formula & space group & system & method & κ$_{L}$ along c at 300 K (r2SCAN-BTE) [W/(m K)] \\
\hline
hafnium(IV) nitride & Cmcm & temperature: 300 & r²SCAN & 7.00 \\
CsSiAsTe & P63mc & temperature: 300 & r²SCAN & 1.84 \\
GaSi$_{2}$PO$_{2}$N$_{4}$ & P1 & temperature: 300 & r²SCAN & 45.35 \\
chalcopyrite zinc germanium nitride & - & temperature: 300 & r²SCAN & 69.38 \\
Al$_{2}$TeO$_{6}$ & P4$_{2}$/mnm & temperature: 300, grain: 20 & r²SCAN & 36.09 \\
BeAl$_{2}$GeN$_{4}$ & Pmn2$_{1}$ & temperature: 300 & r²SCAN & 78.42 \\
Pd$_{3}$SnO$_{8}$ & P2$_{1}$/c & temperature: 300 & r²SCAN & 33.21 \\
BeZn2GeP2Se2 & P-4m2 & temperature: 300 & r²SCAN & 18.87 \\
zircon-type tantalum borate & - & temperature: 300, grain: 1000 & r²SCAN & 51.95 \\
SrRu2H6 & Pnma & temperature: 300 & r²SCAN & 4.58 \\
Cu$_{3}$TiTa$_{3}$O$_{11}$ & Cc & temperature: 300 & r²SCAN & 2.11 \\
AgCuSiTe$_{3}$ & Cc & temperature: 300 & r²SCAN & 1.72 \\